CsNa2CuO2 in I4/mmm by DFT (r2SCAN) => conduction-band effective mass parallel to the ab plane 0.59 m₀, c-axis electron effective mass 0.85 m₀
C17H14BrFO2S in P-1 by r2SCAN+rVV10 => hole effective mass along a direction 18° from [110] 3.1 m₀, hole effective mass along a direction 11° from [1−10] 3.6 m₀
Pb2Te2O7 in Cm by DFT (r2SCAN) => occupation n_5p per Te atom 1.6, band center ε_5p − E_VBM of occupied Te states -4.58 eV, occupation n_2p per O atom 5.0, band center ε_2p − E_VBM of occupied O states -2.56 eV
Ba2Mg2Zn15 in R-3m by DFT (r2SCAN) => interband contribution to ε2 at 3 eV 9.6, interband contribution to ε2 at 5 eV 3.4
MnInCr4Se8 in F-43m by DFT (r2SCAN) => magnetic moment on the manganese atom 4.28 μB, magnetic moment on the indium atom 0.04 μB, magnetic moment on the chromium atom 3.17 μB
Au2InGeTe4 in I-4 by r2SCAN+rVV10 => interband contribution to ε2 at 3 eV 10, interband contribution to ε2 at 5 eV 7.7
C5H12ClN in P21/c by r2SCAN+rVV10 => energy above the ground-state hull 145 meV/atom, cohesive energy 4.04 eV atom⁻¹, crystal density 1.22 g/cm³
CsMnAs in P4/nmm by r2SCAN+rVV10 => magnetization M 0.00 μB/atom
K3PmDy2Se6 in C2/m by r2SCAN+rVV10 shifted to the HSE06 gap => long-wavelength index of refraction 2.29, high-frequency dielectric constant 5.22, refractive index at 589 nm 2.43, zero-frequency electronic birefringence Δn(0) 0.131, Δn at 589 nm 0.181, Abbe's number 11
Rb3InBr4 in I4/mmm by r2SCAN+rVV10 => E(VB) − E(VB−1) 1.96 eV
Sm4MgRh in F-43m by DFT (r2SCAN) => mean Bader basin volume V_Bader of Sm 27.1 Å3, mean Bader basin volume V_Bader of Mg 28.6 Å3, mean Bader basin volume V_Bader of Rh 31.4 Å3
Ba5Re3O15(NO3) in P63cm by DFT (r2SCAN) => bandgap pressure coefficient αP -31.7 meV/GPa, calculated V(dE_g/dV) 1.71 eV, calculated logarithmic volume derivative of the minimum direct bandgap 1.63 eV, bulk modulus under hydrostatic loading 54.0 GPa
Ba6PN2F3 in C2/m by r2SCAN+rVV10 shifted to the HSE06 gap => calculated onset energy in excess of the band gap Eg 0.07 eV, direct absorption onset at α = 10 μm⁻¹ 2.70 eV, optical absorption coefficient for vertical transitions at a wavelength of 589 nm 4.7 per μm, η_max of an ideal 0.5 μm thick solar cell (direct transitions only) 23.3 %
BaPd3Au9 in C2/m by DFT (r2SCAN) => smallest gold–gold separation d_min 2.71 Å, minimum Pd–Au interatomic distance 2.71 Å, minimum Ba–Au interatomic distance 3.27 Å
Ba2PdAuAl4 in Amm2 by DFT (r2SCAN) => electronic density of states at the Fermi level N(EF) 0.49 per eV per atom
Na2V3O7 in P-3 by r2SCAN+U shifted to the HSE06 gap => RI at 589 nm (polarization ⊥ c) 1.94, refractive index along the c axis at 589 nm 1.86
YFeAl in Amm2 by DFT (r2SCAN) => saturation magnetic polarisation Js 0.15 T, spin polarization at the Fermi level 10 % [experiment: YFeAl (MgZn2 type, P63/mmc): saturation moment per atom 0.033 μB]
PrPt4In in F-43m by DFT (r2SCAN) => C_abs/V of a small sphere in water (400–700 nm) 13 μm²/μm³, C_abs/V of a small sphere in water (700–1350 nm) 4.5 μm²/μm³
AgAuO2 in C2/m by r2SCAN+rVV10 => mean Bader basin volume V_Bader of Ag 17.9 Å3, mean Bader basin volume V_Bader of Au 17.2 Å3, mean Bader basin volume V_Bader of O 11.0 Å3
Ba2Pr2Co4O11 in P2/m by r2SCAN+U => mean Bader effective charge QB of Ba 1.58 e, mean Bader effective charge QB of Pr 2.24 e, mean Bader effective charge QB of Co 1.55 e, mean Bader effective charge QB of O -1.26 e
lithium yttrium iodide in C2 by r2SCAN shifted to the HSE06 gap + SOC => direct absorption onset at α = 1 μm⁻¹ 4.00 eV, calculated onset energy in excess of the band gap Eg 0.28 eV, direct absorption onset at α = 10 μm⁻¹ 4.22 eV, optical absorption coefficient for vertical transitions at a wavelength of 589 nm 0.00 per μm, η_max of an ideal 0.5 μm thick solar cell (direct transitions only) 0.0 %
SrRu4Sb12 in Im-3 by DFT (r2SCAN) => mean Bader effective charge QB of Sr 1.44 e, mean Bader effective charge QB of Ru -0.53 e, mean Bader effective charge QB of Sb 0.06 e
YPtAu2 in I-4m2 by DFT (r2SCAN) => optical reflectivity R at 450 nm 53 %, optical reflectivity R at 550 nm 52 %, optical reflectivity R at 633 nm 57 %, optical reflectivity R at 650 nm 57 %
LaAg4In2 in I4/mmm by DFT (r2SCAN) => real part of the relative permittivity at 633 nm -5.6, imaginary permittivity ε″ at 633 nm 25